Simulation summary

We ran r²SCAN+rVV10 on C12H25Cl3CuN4 in No. 146 and found that its NN H–C separation is 1.09 Å, its NN N–H separation is 1.12 Å, its NN N–C separation is 1.48 Å, its NN N–Cu separation is 2.10 Å and its NN Cu–Cl separation is 2.37 Å. When RbLaSe2 in P63/mmc is calculated with r²SCAN+rVV10, the NN La–Se separation is 3.03 Å and the NN Rb–Se separation is 3.47 Å. We ran DFT (r2SCAN) on HfCo2Si2 in No. 139 and found that its NN Co–Si separation is 2.22 Å and its NN Hf–Si separation is 2.86 Å. We ran DFT (r2SCAN) on Mg2Rh3Sb2 in No. 160 and found that its NN Mg–Rh separation is 2.63 Å and its NN Rh–Sb separation is 2.65 Å. We ran DFT (r2SCAN) on Mg2Pt6B in P4/mmm and found that its NN Pt–B separation is 2.06 Å, its first-neighbor distance r(Pt–Pt) is 2.76 Å and its NN Mg–Pt separation is 2.78 Å. We ran DFT (r2SCAN) on La2Ir4InSi3 in No. 115 and found that its NN Ir–Si separation is 2.38 Å, its NN Ir–In separation is 2.62 Å and its NN La–Ir separation is 3.17 Å. When Pt2GeO6 in No. 12 is calculated with r²SCAN+rVV10, the NN Ge–O separation is 1.90 Å and the NN Pt–O separation is 2.01 Å. When Ca2LaAu6 in P6/mmm is calculated with DFT (r2SCAN), the first-neighbor distance r(Au–Au) is 2.70 Å, the NN Ca–Au separation is 3.27 Å and the NN La–Au separation is 3.28 Å. We ran r²SCAN+rVV10 on Ba4GeBr3 in No. 13 and found that its NN Ba–Ge separation is 3.14 Å and its NN Ba–Br separation is 3.31 Å. When beta-Sr2VO4 is calculated with r²SCAN+U, the NN V–O separation is 1.76 Å and the NN Sr–O separation is 2.46 Å. When K2CeYS4 in No. 10 is calculated with r²SCAN+rVV10, the NN Y–S separation is 2.77 Å, the NN Ce–S separation is 2.85 Å and the NN K–S separation is 3.16 Å. When Li2HPO4 in No. 31 is calculated with DFT (r2SCAN), the NN H–O separation is 0.98 Å, the NN P–O separation is 1.51 Å and the NN Li–O separation is 1.91 Å.